DFT results

Calculations on a neutral tin vacancy defect in CaSn$_{2}$O$_{5}$ (Cmcm) (simulation box of 48 atoms) with HLE17 yield a net spin moment of the cell of 2 μB and a largest spin moment on one atom of 0.772 μB. Calculations on Nb substituting for Ta (next to 10 Co and 2 Rh) in Ta3RhCo8 (P2/m) (1 in 6) with PET-OMAD-S (machine-learned potential) yield a substitution energy of 0.31 eV.